Calculated properties

Calculations on aluminum-site lithium in Ga7AlAs8 (#216) (ordered alloy, chemical potentials referenced to the elemental phases) with r²SCAN with HSE06 band edges (remark: not checked against measurements) yield a defect formation enthalpy with the Fermi energy at midgap of 1.10 eV and a most stable charge state with the Fermi level at midgap of -2 e.
Calculations on zirconium-site manganese in HZO (HfZrO4) (#2) (ordered phase of the alloy) with r²SCAN with HSE06 band edges (remark: such peaks were too low in GaN; this method missed its lab check on levels) yield a PL peak position for radiative hole capture by the -2 charge state of 1.90 eV.
Calculations on a defect pair of aluminum-site carbon and oxygen-site chlorine in α-alumina (#167) (charge +1, C1 symmetry, local vibrational mode: the highest of 3, mainly a stretch of O-C) with PBEsol at r²SCAN's lattice (remark: its lab check passed, but had no case like this) yield a harmonic vibrational wavenumber of 1154 cm-1.
Calculations on Cl transfer to the surface (RuCl2(CO)3* → RuCl(CO)3* + Cl*) on the Al-terminated RuAl(100) slab with a preadsorbed H layer of 13.0 atoms nm⁻² (surface cell area 1.07 nm²) with harmonic transition-state theory on optB88-vdW//rev-vdW-DF2 (remark: the same calculation in rev-vdW-DF2 missed its lab check on clean surfaces' barriers; the layer rearranges into a higher form than its reference, and a lower one may exist; it may split as it lands; may be too fast, as any rise to the separated fragments isn't counted) yield a base-10 logarithm of the forward reaction rate constant in s⁻¹ at 200 °C of 10.7, a base-10 logarithm of the forward reaction rate constant in s⁻¹ at 300 °C of 11.0 and a base-10 logarithm of the forward reaction rate constant in s⁻¹ at 400 °C of 11.3.
Calculations on an O atom (bonded to 2 In and 2 Zn; 3.40 Å from the defect) at interstitial H (charge +1; as a hydroxyl; nearest metals Zn at 2.4 Å, Zn at 2.5 Å, Zn at 2.7 Å, Zn at 2.8 Å and Ga at 3.1 Å) in amorphous oxide with a metal composition of In:Ga:Zn = 3:1:2 with HSE06 on r²SCAN geometries (remark: such values missed their lab check; a learned potential made the glass) yield a ¹⁷O quadrupolar coupling constant C_Q of 1.54 MHz.
Calculations on the gas-phase dissociation Sc(OMe)3 → Sc(OMe)2 + OCH3 with CCSD(T)//ωB97X-D3(BJ) (remark: not checked against measurements) yield a 0 K bond dissociation energy of 5.02 eV.
With r²SCAN, we obtain for an H atom (neighbours In at 1.81 Å (which has 4 O), In at 2.27 Å (5 O); nearest O at 2.47 and 2.49 Å; H at 2.12 Å) at an O vacancy holding two H (charge 0; as two H on metals; the missing O was bonded to 4 In; nearest metals In at 2.0 Å, In at 2.2 Å, In at 2.3 Å, In at 2.4 Å and In at 3.3 Å) in amorphous In2O3 (remark: such values missed their lab check, which had only other elements; a learned potential made the glass) a ²H NMR quadrupolar coupling parameter C_Q of 0.055 MHz and a η (EFG) of 0.06.
Calculations on the 90 O atoms in amorphous In-Zn-O with In:Zn = 1:1 (non-defective cell, melt-quench realization 7) with r²SCAN with semicore states (remark: such values missed their lab check; a learned potential made the glass) yield a mean absolute ¹⁷O NQCC (C_Q) over all O nuclei of 2.87 MHz, an average absolute nuclear quadrupole coupling constant (C_Q) of ¹⁷O for the 21 sites with 3-fold metal coordination of 4.54 MHz and an average absolute nuclear quadrupole coupling constant (C_Q) of ¹⁷O for the 69 sites with 4-fold metal coordination of 2.37 MHz.
With r²SCAN, we obtain for interstitial O in amorphous In-Ga-Zn oxide (In:Ga:Zn = 5:1:3) (at a site where it rests at charge 0 as a peroxide ion, with O bonded to Zn at 1.97 Å, In at 2.35 Å, and O bonded to In at 2.11 Å, In at 2.16 Å) (remark: a learned potential made the glass; not checked against measurements, and a related check on crystals missed; a single hole may be bound too weakly; one site in one model) an effective electron–electron correlation energy U of 0.03 eV.
With optB88-vdW//rev-vdW-DF2, we obtain for Rh(cod)* + O* ⟶ Rh* + cyclo[CH(O)CH2CH2CHCHCH2CH2CH]* over rhodium(100) (cod: 1,5-cyclooctadiene) (remark: this method puts whole depositions too far uphill) a ΔE_rxn (species adsorbed separately) of 0.84 eV.
Calculations on the reaction HI* → H* + I* on Mo(321) precovered with 6.3 I per nm² (1.11 nm² cell) with harmonic transition-state theory on rev-vdW-DF2 (remark: this method missed its lab check on clean surfaces' barriers; an adsorbed state may be short-lived) yield a base-10 logarithm of the forward reaction rate constant in s⁻¹ at 200 °C of 12.7, a base-10 logarithm of the forward reaction rate constant in s⁻¹ at 300 °C of 12.8 and a base-10 logarithm of the forward reaction rate constant in s⁻¹ at 400 °C of 12.8.
With optB88-vdW//rev-vdW-DF2, we obtain for the elementary step CH2CCH* → CH2* + CHC* on HfN(100) with mixed Hf/N termination (remark: the same calculation in rev-vdW-DF2 missed its lab check) a reaction barrier measured from the adsorbed reactant of 1.24 eV.
With transition-state theory on r²SCAN+rVV10 with rev-vdW-DF2's prefactor, we obtain for a single zinc adatom on the clean (001) face of tetragonal W2N isostructural with β-Mo2N (remark: this method missed its lab check on barriers; the slab's magnetism may be an artefact; the surface is metastable, as it has a lower form) a rate constant k_hop(25 °C) per path, second easiest direction of 0.26 s⁻¹, a rate constant k_hop(100 °C) per path, second easiest direction of 170 s⁻¹, a rate constant k_hop(250 °C) per path, second easiest direction of 270000 s⁻¹ and a rate constant k_hop(400 °C) per path, second easiest direction of 1.6e+07 s⁻¹.
With rev-vdW-DF2, we obtain for the PtSSe/PtS2 heterobilayer (PtSSe on top, ordered Se-Pt-S from the bottom) under interlayer sliding from AbC AbC to AbC BcA stacking (stacking order: bottom → top, anions: uppercase, in-plane lattices: strained to match) (remark: not checked against measurements; sensitive to the choice of valence shells) an Eb (AbC AbC) of 21.46 meV/Å², an Eb for sliding from AbC AbC stacking of 41.15 meV per unit cell, a sliding energy barrier per unit area, starting from AbC AbC stacking of 3.697 meV/Å², a sliding activation energy out of AbC BcA stacking of 10.10 meV per unit cell and a maximum lateral shear stress between the layers, starting from AbC AbC stacking of 889 MPa.
With LAK on r²SCAN geometries, we obtain for an O atom (bonded to 3 In and 1 Ga at 1.90 to 2.26 Å) in amorphous In-Ga-O with In:Ga = 3:1 (non-defective cell, melt-quench realization 8) (remark: such values missed their lab check; a learned potential made the glass) a ¹⁷O quadrupolar coupling constant C_Q of 2.83 MHz.
With r²SCAN, we obtain for an H atom (of a hydroxyl; nearest O at 0.974 and 1.90 Å; its O has Ga at 1.96 Å (which has 5 O), In at 2.21 Å (5 O), In at 2.46 Å (6 O)) at an O vacancy holding two H (charge +2; as one H on metal and a hydroxyl; the missing O was bonded to 2 In and 2 Ga; nearest metals Ga at 1.7 Å, In at 2.3 Å, In at 2.4 Å, Ga at 2.6 Å and In at 3.5 Å) in amorphous In-Ga-Zn oxide (In:Ga:Zn = 3:2:1) (remark: such values missed their lab check, which had only other elements; a learned potential made the glass) a ²H NMR quadrupolar coupling parameter C_Q of 0.267 MHz and a η (EFG) of 0.09.
Calculations on a single Na adatom on suspended single-layer 1H-MoS2 containing one S vacancy in its upper face, at 6% biaxial tension with RPBE on r²SCAN+rVV10 geometries (remark: not checked against measurements) yield a penetration barrier from above, relative to the landing site of 3.82 eV and a through-layer migration barrier for an atom landing on the lower face, relative to its landing site of 3.68 eV.
Calculations on a free-standing 0.2 nm thick (11-20) film of Ni2Al3 (P-3m1) (1 atomic layer, 300 K, current along [1-100]) with RPBE on rescaled r²SCAN geometries (remark: not checked against measurements) yield a ballistic conductance normalised to width of 2.99 G₀/nm, a Sharvin conductance per unit area of 1.14 ×10¹⁵ S/m², a (G_bal/A)/(G_bal/A)_bulk of 1.95 and a bulk-normalized conductivity (CRTA, same τ as bulk) of 1.34.
Calculations on a defect pair of magnesium-site lithium and magnesium-site titanium in magnesium oxide (MgO) (#225) (defect charge of +1) with r²SCAN yield a Q_O (Bader, single atom at r = 1.4 Å from the defect centre) of -1.47 e, a Q_O (Bader, single atom at r = 1.5 Å from the defect centre) of -1.47 e, a q_Bader(O) averaged over 2 atoms 2.5 Å from the defect center of -1.53 e, a q_Bader(O) averaged over 2 atoms 2.6 Å from the defect center of -1.65 e, an O Bader charge averaged over 2 atoms of the type with the lower signed value among 2 types 3.3 Å from the defect center of -1.66 e and an average Bader charge of 2 O atoms 3.3 Å from the defect center (higher-valued of 2 types at that distance) of -1.56 e.
Calculations on an As dangling bond (backed by two Ga) with added F near the interface of Al2O3 on As-terminated GaAs(001) (0.7 Å beneath the top (001) surface of GaAs, As-terminated, in contact with Al2O3, interface 1) with HSE (remark: one site in one model; the site was built around H, so may be tight; a lower structure may be missing; the passivant doesn't stay bonded at the defect; the defect moves or rebonds away from this site; not checked against measurements) yield a fluorine binding energy (positive when bound, relative to the free atom) for a charge-conserving reaction at q = 0 of 5.84 eV, a binding energy with respect to free atomic fluorine (positive if favorable) for a Fermi level at the GaAs valence band edge of 4.79 eV, a F binding energy relative to the gas-phase atom (positive when bound, EF midway between the VBM and CBM of GaAs) of 5.41 eV and an energy gain on capture of a neutral F atom from vacuum (Fermi level at the GaAs conduction-band minimum, positive if exothermic) of 5.26 eV.
Calculations on an O atom (bonded to 4 Zn at 1.96 to 2.09 Å) in amorphous In-Zn-O with In:Zn = 1:2 (non-defective cell, melt-quench realization 5) with r²SCAN with semicore states (remark: such values missed their lab check; a learned potential made the glass) yield a ¹⁷O quadrupolar coupling constant C_Q of 2.14 MHz.
Calculations on rutile-structured TiO2 with W-for-Ti and N-for-O substitutions (1 and 2, respectively, per 16-f.u. supercell) (lowest-energy configuration found, zero stress, Fmm2, ideal rutile axes a ≤ b) with DFT-LDA (remark: the same calculation in PBEsol on the r2SCAN+rVV10 structure missed its lab check) yield an aa component of the electronic dielectric tensor of 7.80, a high-frequency dielectric constant along b of 7.80 and a high-frequency dielectric constant along c of 9.16.
Calculations on a shorted capacitor of tetragonal (P4mm) KNbO3 (001) between TiN(001) electrodes (16 cation planes thick, ending in NbO2 below and KO above, rock-salt TiN strained to fit the film, started as one domain) with r²SCAN+rVV10 (remark: not checked against measurements) yield a minimum principal strain of the electrode matched to the film (tensile positive) of -6.0 % and an upper principal value of the electrode's lattice-mismatch strain when fitted to the film (positive if stretched) of -6.0 %.
With r²SCAN, we obtain for Ir_i in a-C:H with 36 at.% H (cell average, taking the minimum-energy configuration from each cell) (remark: not checked against measurements; the glass is a bond-switching model; charge or spin leaves the guest in some cells; inside a band) an E(0/+1) - E_VBM of -0.02 eV.
Calculations on the reaction ZrI3* → ZrI2* + I* on Al-terminated D023-ZrAl3(110) with r²SCAN+rVV10//rev-vdW-DF2 (remark: the same calculation in rev-vdW-DF2 missed its lab check) yield a reaction barrier measured from the adsorbed reactant of 0.23 eV.
Calculations on the aqueous cleavage of the Ge-Se bond of GeH2(OH)-SeGeH3 (a cluster model of GeSe) by acid hydrolysis with H3O⁺ (3 further explicit waters, etchant at 1 mol/L, associative path) with ωB97M-V/SMD//B3LYP-D4 (remark: this method missed its lab check; probably too high, as the hydronium must stay beside the bond) yield an activation free energy at 25 °C (largest rise from the reactants or any earlier minimum) of 99.7 kJ/mol, a log₁₀(k_TST/s⁻¹) per bond (25 °C, [etchant] = 1 M) of -4.7 and a log10 of the dilute-limit bimolecular TST rate constant per bond in M⁻¹ s⁻¹ at 25 °C of -4.7.
With PBE0-D3(BJ)//ωB97X-D3(BJ), we obtain for the gas-phase dissociative ionization e⁻ + CoCp(CO)(SMe2) → CoCp(SMe2) + CO⁺ + 2 e⁻ (remark: not checked against measurements; a ground state's spin is unsure) a thermochemical threshold at 0 K of 15.26 eV.
With ωB97M-V//ωB97X-D3(BJ), we obtain for the product complex for the gas-phase ligand-exchange reaction MoF6 + In(CH3)3 → Mo(CH3)F5 + In(CH3)2F (singlet spin state) (remark: not checked against measurements) a 298 K enthalpy referenced to the isolated reactants of -134.0 kJ/mol.
Calculations on rhenium in an interstitial position in tantalum nitride (TaN) (#189) with r²SCAN yield a Bader charge on Re of -0.63 e, a Re magnetic moment of 0 μ_B, an Ω_rel of 21.4 Å3, a shortest Re-N interatomic distance of 2.15 Å and a shortest Re-Ta interatomic distance of 2.33 Å.
With rev-vdW-DF2, we obtain for an ordered monolayer of the carboxylic acid C13H26O2 (R-COOH → RCOO* + ½ H2, R = dodecyl) on clean niobium (110) surface (packing density 3.72 molecules/nm², 2 per supercell) (remark: not checked against measurements) a bare-substrate work function of 4.68 eV.
With RPBE on r²SCAN geometries, we obtain for the recoil ejection of Hf from the surface of reconstructed bare monoclinic HfO2(001), then sulfur-substituted (S for O, 11.4 per 100 Å²) (outward normal recoil of Hf (2 Hf-O, 5 Hf-S surface bonds, depth 1.36 Å below the top atom), cell area 1.06 nm², 0 K) (remark: not checked against measurements) an energy cost of removing a neutral hafnium atom with all atomic positions fixed of 15.88 eV.
Calculations on the intermediate in the aqueous oxidation of the Si-Si bond of SiF-Si at a corner of a ten-atom cage cut from silicon and capped with H, as on a (111) face (a cluster model of silicon) by H2O2 with F⁻ (3 further explicit waters, etchant at 1 mol/L, its parts already together, multistep oxidation; at this point: adduct) with B3LYP-D4/C-PCM yield a Si–Si distance to the leaving group of 2.477 Å, a Si–O bond distance (new bond) of 1.762 Å and a bond angle between the newly attached and departing groups of 77 deg.